DFT results

Task: estimate the HSE06 result for ordered Na0.5Li1.5Bi (space group P63/mmc).
Answer: calculated VBM–CBM gap 0.00 eV